With r2SCAN+D3(BJ), we obtain for C18H10Cl2O2Se2 (space group P-1, #2) a volumetric mass density of 2.105 g cm⁻³, a mean nearest-neighbor separation of 1.275 Å, a length of lattice vector a of 3.877 Å, a lattice constant b of 8.814 Å, a cell parameter along the c axis of 11.30 Å and an average distance from the Se site to its 2 nearest neighbors of 1.893 Å.